| Compound | Theory | net magnetization [Bohr magnetons per atom] |
|---|---|---|
| monoclinic bismuth scandate | HSE06 hybrid DFT | 0.0 |